Formula, Method, Relative energy E_rel (reference: P41212 structure) [meV atom⁻¹]
alpha-quartz silicon dioxide, DFT (LDA), -12.48